crystal & space group & system & functional & result & observed \\
\hline
rhenium platinum antimonide RePtSb & F-43m & - & GGA-PBEsol & lowest optical phonon frequency at Γ (imaginary shown as negative) 109.8 1/cm & - \\
hafnium niobium oxide HfNb3O8 & C2/m & - & PET-OMat-S (machine-learned potential) & lowest optical phonon frequency at Γ (imaginary shown as negative) -184.0 1/cm & - \\
ordered Hg0.5Cd0.5Se0.5Te0.5 & R3m & - & GGA-PBEsol & lowest optical phonon frequency at Γ (imaginary shown as negative) 24.85 1/cm & - \\
ordered Cd0.5Zn0.5O & P3m1 & - & LDA & lowest optical phonon frequency at Γ (imaginary shown as negative) 61.34 1/cm & - \\
strontium lead tin oxide SrPbSn2O6 & P4/mmm & - & r²SCAN & lowest optical phonon frequency at Γ (imaginary shown as negative) -82.79 1/cm & - \\
cadmoselite (CdSe) & - & +1.6% (11-20) biaxial strain & PET-OMAD-S (machine-learned potential) & lowest optical phonon frequency at Γ (imaginary shown as negative) 34.10 1/cm & - \\
rock salt BaSe & - & uniaxial strain ε = +2.4% along [111] & GGA-PBEsol & lowest optical phonon frequency at Γ (imaginary shown as negative) 103.8 1/cm; average ε∞ 5.474; directionally averaged long-wavelength refractive index 2.340; optical anisotropy Δn (ne − no) 0.016 & unstrained BaSe (cubic, Fm-3m): refractive index 2.268 (at 589 nm, 298 K); unstrained BaSe (rock-salt, Fm-3m): electronic permittivity 4.97 \\
ordered Sn0.125Si0.375Ge0.5 & P-43m & +1% (001) biaxial strain & GGA-PBE & lowest optical phonon frequency at Γ (imaginary shown as negative) 70.69 1/cm & - \\
ordered Sc0.5In0.5N & P-3m1 & - & GGA-PBEsol & lowest optical phonon frequency at Γ (imaginary shown as negative) 76.94 1/cm & - \\
tetragonal Bi2Pd & - & - & LDA & lowest optical phonon frequency at Γ (imaginary shown as negative) 47.84 1/cm & - \\
ordered Hf0.5Zr0.5NbO4 & P-4m2 & - & SevenNet-0 (machine-learned potential) & lowest optical phonon frequency at Γ (imaginary shown as negative) 24.50 1/cm & - \\
Na4MnSiF12 & R-3m & - & MACE-MPA-0 (machine-learned potential) & lowest optical phonon frequency at Γ (imaginary shown as negative) -114.8 1/cm & - \\